First-principles data

Calculations on the (V_{O}–Li_{Ga}) defect complex in monoclinic Ga₂O₃ (on the Ga site with 4 O neighbours at a mean 1.84 Å and the O site with 3 Ga neighbours at a mean 1.91 Å, net spin 2 μB at charge +2 and 1 μB at charge +1) with hybrid DFT (HSE06) (remark: the carrier changes its orbital on the way; from an extrapolated curve; such barriers missed their lab check, and real ones can be far lower) yield a Marcus electron-capture barrier, q = +2 of 1.17 eV.
Calculations on an O vacancy with added 2 F near the interface of HfO2/SiO2 on Si(001) (model 2) (0.0 Å into the Si from interface 1, the upper (001) face of Si against SiO2) with hybrid DFT (HSE06) (remark: one site in one model; one charge is only metastable; this method missed its lab check) yield a (+2/0) charge transition level above the Si VBM of -0.19 eV and a (+1/0) charge transition level above the Si VBM of -0.82 eV.
With r2SCAN+rVV10, we obtain for 6L-WSe₂, AbA CaC AbA CaC AbA BcB stacked (sites lettered from the bottom, anions in capitals) a vertical distance between the adjacent surface atomic planes of layers 1 and 2, counted from the bottom of 3.274 angstrom, a vertical distance between the adjacent surface atomic planes of layers 2 and 3, counted from the bottom of 3.265 angstrom, a vertical distance between the adjacent surface atomic planes of layers 3 and 4, counted from the bottom of 3.264 angstrom, a vertical distance between the adjacent surface atomic planes of layers 4 and 5, counted from the bottom of 3.265 angstrom and a vertical distance between the adjacent surface atomic planes of layers 5 and 6, counted from the bottom of 3.275 angstrom.
Calculations on a Zn atom (neighbours O at 1.92, 1.96 and 2.00 Å; H at 1.65 Å; nearest metal Zn at 2.62 Å; 1.65 Å from the defect) at an O vacancy holding one H (charge +1; as H on metal; the missing O was bonded to 1 Ga and 3 Zn; nearest metals Zn at 1.8 Å, Zn at 1.9 Å, Zn at 2.8 Å, Ga at 3.0 Å and Zn at 3.2 Å) in amorphous GaZnO_x (Ga/Zn = 1/2) with HSE06 ΔSCF on r2SCAN geometries (remark: not checked against measurements; a learned potential made the glass; includes a lasting rearrangement of the glass; without the cell's charged background, about 0.2 eV higher per unit of positive charge) yield a Zn 2p binding energy relative to the average for zinc in the defect-free film of 0.33 eV.
Calculations on the reaction HCl(g) → HCl(surface, split or whole) on GaN(101̄0) with one NH₂ on each top Ga and one H on each top N, after adsorption of 2.0 HCl per nm² (0.99 nm² cell) with r2SCAN+rVV10 (remark: not checked against measurements) yield an average ΔE of reaction over the coverage range from zero to the present coverage of -1.76 eV and a mean reaction energy between 1.0 nm⁻² and this coverage of -1.88 eV.
Calculations on the reaction Co(tmeda)Cl2* → Co(CH3N(CH3)CH2CHN(CH3)CH3)Cl2* + H* on Si-terminated CoSi2(111) precovered with 8.1 H per nm² (1.49 nm² cell, tmeda: tetramethylethylenediamine) with RPBE//rev-vdW-DF2 (remark: an adsorbed state may be short-lived; it may split as it lands; the layer has a lower arrangement that the search missed; the barrier may be too low, as DFT didn't follow the whole path) yield a transition-state energy relative to the adsorbed reactant of 1.61 eV.
Calculations on amorphous-phase Ru₆₀Al₁₅N₂₅ (melt-quenched) with r2SCAN on PBEsol geometries (remark: its elements have begun to separate, so it may depend on the cell's size; a learned potential made the glass) yield an approx. PDOS_Ru(EF)/ΣPDOS(EF) of 95 %, an approx. PDOS_Al(EF)/ΣPDOS(EF) of 0.0 % and an approx. PDOS_N(EF)/ΣPDOS(EF) of 4 %.
With PBEsol on HSE06 geometries, we obtain for the (Ta_{Hf}–Lu_{Hf}) defect complex in baddeleyite-type HfO₂ (charge +1, spin 1/2, about C1 symmetry, nucleus: Ta with 7 O at 1.91 to 2.21 Å, part of the defect, 3.71 Å from the atom with the most spin) (remark: transition-metal guests' couplings missed their lab check; the PAW potential made test molecules' isotropic parts too large; the isotropic part lacks core polarization) an A_iso(¹⁸¹Ta) of -5.30 MHz.